Computed values

r²SCAN run on HgGa2O4 (Fd-3m) finished: density = 8.17 g/cm3, signed distance to the hull of all other phases (positive above) = 48 meV atom⁻¹, E_coh = 4.06 eV per atom